Q: What does r2SCAN give for Cu on Si's site in α-quartz SiO2 (P3221) (net spin 3 μB at charge 0 and 2 μB at charge -1) (remark: this method missed its lab check)?
A: The ε(0/−) − Ev is 1.64 eV and the Ec − ε(0/−) is 4.97 eV.